{"formula": "monoclinic AgSbS", "sg": "C2/m, No. 12", "xc": "GGA-PBEsol", "E_f [eV/atom]": -0.01}
{"formula": "monoclinic Pb2Ge2PAs3", "sg": "C2, No. 5", "xc": "r²SCAN", "E_f [eV/atom]": 0.05}
{"formula": "orthorhombic Ti2TaAl3", "sg": "Cmmm, No. 65", "xc": "PET-MAD-S 1.6 (machine-learned potential)", "E_f [eV/atom]": -0.39}
{"formula": "monoclinic Au2ZnSnSe3S", "sg": "Cm, No. 8", "xc": "rev-vdW-DF2", "remark": "doubtful: it includes the strain energy of another functional's geometry", "E_f [eV/atom]": -0.21}
{"formula": "Sr5Te3SSe", "sg": "Cm", "xc": "r²SCAN", "E_f [eV/atom]": -2.17}
{"formula": "monoclinic Sr4CdHgAs4", "sg": "Cm, No. 8", "xc": "AM05", "remark": "doubtful: it includes the strain energy of another functional's geometry", "E_f [eV/atom]": -0.91}
{"formula": "monoclinic Au2HgSiS3Te", "sg": "Cm, No. 8", "xc": "HSE", "E_f [eV/atom]": -0.23}
{"formula": "hexagonal LiF2H", "sg": "P6_3/mmc, No. 194", "xc": "LDA", "remark": "doubtful: it includes the strain energy of another functional's geometry", "E_f [eV/atom]": -2.60, "experiment": "LiF2H (R-3m): formation enthalpy -225.22 kcal/mol (298 K)"}
{"formula": "monoclinic Ta2WCN2", "sg": "Cm, No. 8", "xc": "r²SCAN", "E_f [eV/atom]": -0.89}
{"formula": "cubic Nb6RuIr", "sg": "Pm-3, No. 200", "xc": "OFR2", "E_f [eV/atom]": -0.34}
{"formula": "trigonal Ga2AlAsN2", "sg": "P3m1, No. 156", "xc": "r2SCAN+SOC", "remark": "doubtful: it includes the strain energy of another functional's geometry", "E_f [eV/atom]": -0.45}
{"formula": "cubic Sr6ZrO8", "sg": "Fm-3m, No. 225", "xc": "vdW-DF", "E_f [eV/atom]": -3.27}